Computed values

| Crystal | Symmetry | experiment | Method | Result |
|---|---|---|---|---|
| Al2SbP | P-4m2 | - | PET-OMAD-S (machine-learned potential) | polycrystalline transverse sound velocity 3.084 km s⁻¹; Debye temperature derived from elastic moduli 352.6 K |
| trigonal Ru₂RhAg | #156 | - | PET-OMat-S (machine-learned potential) | V/N 14.8 Å3/atom |
| tetragonal InBN₂ | #115 | - | PBEsol | calculated Eg 0.77 eV |
| PtCu | P-6m2 | PtCu (hongshiite, R-3m): density 15.63 g/cm³ | PBEsol | D_calc 15.97 g/cm^3; mean nearest-neighbor separation 2.643 Å; lattice constant a 2.697 Å; unit-cell parameter c 4.270 Å; average distance from the Pt site to its 12 nearest neighbors 2.670 Å |